Q: What does BLYP give for a neutral O vacancy defect (site 3 of 3) in As2 Ca1 O8 Sn1 (space group C2/m, #12) (48-atom cell)?
A: The calculated largest spacing between adjacent energy levels near the Fermi level is 2.595 eV and the calculated occupied-unoccupied gap is 2.595 eV.

Q: What does PET-OMat-S (machine-learned potential) give for a neutral Se interstitial in CdZn7SeTe7 (space group P1) (32-atom cell, from the pure elements)?
A: The defect formation energy is 1.50 eV.